First-principles data

- Pr-Pd-Zn compound PrPdZn [P-62m]: r2SCAN (remark: metallic, and in good metals electrons carry most of the heat) bulk-to-shear modulus ratio 3.10, longitudinal wave velocity 3.86 km/s, S-wave velocity VS 1.83 km/s, average speed of sound 2.06 km/s, ΘD 222 K, minimum lattice thermal conductivity 0.55 W/m-K
- Y6SiSe2S3 [C2/m]: r2SCAN ε″ (interband, 3 eV) 5.1, ε″ (interband, 5 eV) 4.9
- Sr-Mg-Ga compound SrMgGa [P4/nmm]: r2SCAN Drude plasma frequency 3.88 eV, root-mean-square Fermi velocity 5.48 ×10⁵ m/s, product of resistivity and mean free path 18.6 ×10⁻¹⁶ Ω m², ħω_p,min 1.84 eV, largest principal value of ωp 4.56 eV, resistivity–mean free path product along the best axis 13.4 ×10⁻¹⁶ Ω m²
- Ba2Ge2Bi [Cmmm]: r2SCAN+rVV10 density of states at the Fermi level 0.42 per eV per atom
- Cs3Ca2InCl9 [P-3m1]: r2SCAN+rVV10 in-plane electron effective mass m*ab 6.7 m_0, c-axis electron effective mass 21 m_0
- TlCuRhCl6 (thallium copper rhodium chloride) [C2]: r2SCAN+U+rVV10 ΔEf -0.85 eV/atom
- Rh6Pt [C2/m]: r2SCAN average Bader volume per Rh atom 13.6 Å³, average Bader volume per Pt atom 15.7 Å³
- Na3Pu3VS8 [R-3m]: r2SCAN ΔEf -1.74 eV/atom
- Ni6AlB2 (nickel aluminum boride) [Immm]: r2SCAN volume per atom 9.5 Å3/atom
- C5H4NO3PSn [P21/c]: r2SCAN+rVV10 per-atom electron population of the occupied Sn(5p) states 1.2, occupied Sn 5p band centre relative to the VBM -2.89 eV, per-atom electron population of the occupied C(2p) states 2.9, occupied C 2p band centre relative to the VBM -5.38 eV, per-atom electron population of the occupied P(3p) states 1.3, occupied P 3p band centre relative to the VBM -5.94 eV
- YRuPO [P4/nmm]: r2SCAN ΔEf -2.24 eV/atom
- KAcSnO4 (potassium actinium tin oxide) [I4mm]: r2SCAN per-atom electron population of the occupied K(3p) states 5.9, occupied K 3p band centre relative to the VBM -11.40 eV, per-atom electron population of the occupied Ac(6d) states 1.1, occupied Ac 6d band centre relative to the VBM -1.71 eV, per-atom electron population of the occupied Ac(5f) states 0.4, occupied Ac 5f band centre relative to the VBM -1.48 eV
- Fe-Ni-Rh compound Fe2Ni5Rh4 [C2/m]: r2SCAN Fe 3d projected DOS at the Fermi level (states/eV per Fe atom) 0.52, Ni 3d projected DOS at the Fermi level (states/eV per Ni atom) 0.79, Rh 4d projected DOS at the Fermi level (states/eV per Rh atom) 0.82
- Y-Fe-Sn compound YFe6Sn6 [P6/mmm]: r2SCAN ε″ (interband, 3 eV) 20, ε″ (interband, 5 eV) 9.4
- HfMoCo4 [F-43m]: r2SCAN real part of the dielectric function at 633 nm -2.5, imaginary part of the dielectric function at 633 nm 29
- Y2ZrIr4Ge3 (yttrium zirconium iridium germanide) [P-4m2]: r2SCAN ρλ product along the least favorable axis 36.0 ×10⁻¹⁶ Ω m²